Within TASK, near-interface oxygen vacancy in a-Al2O3/a-InGaZn4O7 (z = 0.2 Å into a-InGaZn4O7 (z = 0 at interface 2), bonding neighbors: 1 Al, 1 In, 1 Zn) (remark: one site in one model; a metastable level in HSE06; the glass itself may hold the carrier; a lower structure may be missing; the same calculation in HSE06 missed its lab check) is found to have a +2/+1 CTL referenced to the VBM of amorphous InGaZn4O7 of 2.02 eV.
Within HSE06 hybrid DFT, oxygen vacancy with incorporated nitrogen near the interface between amorphous HfO2 and the amorphous InGaZn4O7 beneath it (6.7 Å into the a-InGaZn4O7 from interface 1) (remark: one site in one model; a metastable level; the glass itself may hold the carrier; includes a wider rearrangement of the stack; this method missed its lab check) is found to have a +1/0 CTL referenced to the VBM of amorphous InGaZn4O7 of 1.84 eV.